First-principles data

4H-SiC, Li incorporated on the C sublattice, 4H phase, k site of the C sublattice, net charge +1, off-center relaxation of Li to a vacancy–interstitial-type geometry
functional: HSE06 (partly with r2SCAN force constants) + T-matrix
remark: not checked against measurements; the defect's scattering is probably a little low; a charged defect's resonance can depend on the cell's size; from a small supercell, whose images affect the defect strongly
lowest resonant phonon-scattering frequency, sharp or broad, from the scattering phase shifts: 5.5 THz

alpha-Al<sub>2</sub>O<sub>3</sub> (space group R-3c, no. 167), V_O, zero net charge
functional: r2SCAN + T-matrix
remark: not checked against measurements; a lower structure may have been missed; this charge state may not be the stable one
lowest resonant phonon-scattering frequency, sharp or broad, from the scattering phase shifts: 5.8 THz

ZB GaAs, H incorporated on the As sublattice, relaxed off-site H configuration, +2 charge state
functional: HSE06 (partly with r2SCAN force constants) + T-matrix
remark: not checked against measurements; the defect's scattering is probably a little low; a charged defect's resonance can depend on the cell's size; rough, as an atom is too loosely held to be harmonic
lowest resonant phonon-scattering frequency, sharp or broad, from the scattering phase shifts: 3.6 THz

C (space group Fd-3m, no. 227), Li interstitial defect, charge state +1
functional: PBEsol (partly with r2SCAN force constants) + T-matrix
remark: not checked against measurements; from a small supercell, whose images affect the defect strongly
lowest resonant phonon-scattering frequency, sharp or broad, from the scattering phase shifts: 26 THz

ZnTe (space group F-43m, no. 216), P incorporated on the Zn sublattice, charge state +1
functional: HSE06 (partly with r2SCAN force constants) + T-matrix
remark: not checked against measurements; the defect's scattering is probably a little low; a charged defect's resonance can depend on the cell's size; from a small supercell, whose images affect the defect strongly
lowest resonant phonon-scattering frequency, sharp or broad, from the scattering phase shifts: 1.0 THz

cubic In<sub>2</sub>O<sub>3</sub>, As incorporated on the In sublattice, In(S<sub>6</sub>) site, q = +2
functional: r2SCAN + T-matrix
remark: not checked against measurements; the defect's scattering is probably a little low; a charged defect's resonance can depend on the cell's size
lowest resonant phonon-scattering frequency, sharp or broad, from the scattering phase shifts: 3.9 THz

zinc blende GeSi, Rh incorporated on the Si sublattice, ordered model, charge q = 0, spin moment 1 μ<sub>B</sub>
functional: PBEsol (partly with r2SCAN force constants) + T-matrix
remark: not checked against measurements; leaves out scattering by the defect's spin or reorientation; rough, as its electronic state depends on the k-points; the real, disordered material conducts heat much less well
lowest resonant phonon-scattering frequency, sharp or broad, from the scattering phase shifts: 1.4 THz

cubic BAs, Co incorporated on the B sublattice, q = -1, 3 unpaired spins
functional: HSE06 (partly with r2SCAN force constants) + T-matrix
remark: not checked against measurements; leaves out scattering by the defect's spin or reorientation; from a small supercell, whose images affect the defect strongly
lowest resonant phonon-scattering frequency, sharp or broad, from the scattering phase shifts: 3.8 THz

zinc blende InP (space group F-43m, no. 216), Mn incorporated on the In sublattice, q = -1, 5 unpaired spins
functional: PBEsol (partly with r2SCAN force constants) + T-matrix
remark: not checked against measurements; the defect's scattering is probably a little low; a charged defect's resonance can depend on the cell's size; leaves out scattering by the defect's spin or reorientation; the change in the bonds probably reaches beyond the atoms calculated
lowest resonant phonon-scattering frequency, sharp or broad, from the scattering phase shifts: 2.7 THz

BN (space group F-43m), Na on B's site, charge -2
functional: HSE06 (partly with r2SCAN force constants) + T-matrix
remark: not checked against measurements; the defect's scattering is probably a little low; a charged defect's resonance can depend on the cell's size
lowest resonant phonon-scattering frequency, sharp or broad, from the scattering phase shifts: 7.8 THz

monoclinic Ga<sub>2</sub>O<sub>3</sub>, Al incorporated on the Ga sublattice, neutral defect on the tetrahedral Ga site
functional: HSE06 (partly with r2SCAN force constants) + T-matrix
remark: not checked against measurements
lowest resonant phonon-scattering frequency, sharp or broad, from the scattering phase shifts: 5.3 THz

MgO (space group Fm-3m), As on Mg's site, charge +1
functional: PBEsol (partly with r2SCAN force constants) + T-matrix
remark: not checked against measurements; the defect's scattering is probably a little low; a charged defect's resonance can depend on the cell's size
lowest resonant phonon-scattering frequency, sharp or broad, from the scattering phase shifts: 4.8 THz